DFT results

Formula; Symmetry; Case; Method; Remark; Result; experiment
Os2GeSi2; Pbcn, #60; -; r²SCAN; -; K_0 230 GPa; -
w-boron nitride; P63mc, #186; (11-20) surface plane; r²SCAN; -; surface formation energy 2.39 J/m2; -
Nb3Mo2Tc3; Pmmm; -; r²SCAN; -; "phonon-limited resistivity at room temperature along the most conductive direction (r2SCAN) 5.73 μΩ-cm; ratio of the largest to the smallest principal resistivity calculated with r2SCAN 1.19; phonon contribution to the electrical resistivity at 77 K (Ziman formula) 0.67 μΩ-cm; temperature coefficient of the phonon-limited resistivity at room temperature in r2SCAN 0.380 % per K; Drude momentum relaxation time at room temperature calculated with r²SCAN 24.2 fs; plasma energy ħω_p (r2SCAN) 5.78 eV"; -
RbCrV3O8; Cm; temperature: 300; HSE06; -; "four-phonon scattering fraction for heat-carrying phonons at room temperature (BTE, HSE06) 10.2 %; Λ at κ_cum/κ_L = 0.5 (HSE06 phonon BTE, 300 K) 36.1 nm"; -
beryllium chloride (BeCl2); P-4m2, #115; temperature: 300; r²SCAN+rVV10; -; c-axis κ_lat at room temperature from first-principles Boltzmann transport (r²SCAN) 1.34 W/(m K); -
AgGa3Sb2Te2; P-4m2; -; r²SCAN+rVV10 with the gap of HSE06, with independent particles; -; "extinction coefficient κ of the film at a wavelength of 365 nm 1.53; refractive index n of the film at 365 nm 3.55"; -
CuP2Se; C2/m, #12; -; r²SCAN; -; "D_calc 4.40 g/cm³; E_hull (compound itself excluded from the hull) 49 meV atom⁻¹; cohesive energy (E_coh) 3.43 eV/atom"; -
Ga3SiAsTeSe2; P3m1, #156; -; vdW-DF3-opt2; -; volume per atom 25.6 Å3/atom; -
HP-bismuth oxide; P31c, #159; -; a fit to the RPA's screening (on r²SCAN's bands); -; screening parameter 1.32 Å⁻¹; -
HgIn2Se4; P-42m; -; r²SCAN+rVV10; -; "shear modulus μ 16 GPa; tensile modulus 43 GPa"; -
CdBe3Te4; I-42m, #121; -; HSE06; -; net spin moment 0.00 Bohr magnetons per atom; -
La2Ti4O11; P21, #4; -; r²SCAN; -; "shear modulus μ 67 GPa; tensile modulus 177 GPa"; -
Ag2HgSiSe3S; Cm, #8; (11-1) surface plane; r²SCAN+rVV10; perhaps lowered by a distortion; surface formation energy 0.42 J/m2; -
TeSe5; P1, #1; (010) surface plane; r²SCAN+rVV10; -; surface formation energy 0.19 J/m2; -
MgSnN2; Pna21; -; HSE06; -; net spin moment 0.00 Bohr magnetons per atom; -
yttrium oxide (Y2O3); R-3c, #167; -; r²SCAN; -; K_0 148 GPa; Y2O3 (Ia-3): bulk modulus = 145 GPa